Simulation summary

## free-standing ZrO2 slab (parent phase: polar orthorhombic Pca21, orientation: (001), cation layers: 6), c polar, 53 Å² 1×2 cell, 2 × (OH⁻ on the P+ surface, H⁺ on the P− surface), 2 Nd replacing Zr in the outermost cation layer at P+, 1 oxygen vacancy per cell
one-shot HSE06 on r2SCAN+rVV10 orbitals and geometries results
remark: not checked against measurements; includes a lasting rearrangement of the host
energy of solution of Nd from hexagonal Nd2O3, releasing monoclinic ZrO2: -0.571 eV per Nd